Computed values

* pristine MgO(100), surface Mg atom (bonded to 3 O, and to F of the adsorbate; 0.6 Å above the adsorbate-free surface's top heavy atom) beside reacted F2 (split into 2 × F (on Mg)), at a coverage of 0.71/nm²: r2SCAN on r2SCAN+rVV10 geometries (remark: other products may be lower) ground-state QTAIM charge of Mg 1.70 e, Bader charge on core-ionised Mg, counting the hole's positive charge 2.29 e
* hexagonal InN (P63mc), magnesium on an indium site at an I2-type (0001) stacking fault, q = -1: r2SCAN Bader charge of Mg at the site nearest the fault plane 1.70 e, distance between magnesium and its closest atom, for Mg on the site nearest the fault plane 2.108 angstrom, Bader charge of Mg far from the fault 1.70 e, shortest bond length of Mg in the bulk-like region away from the fault 2.107 angstrom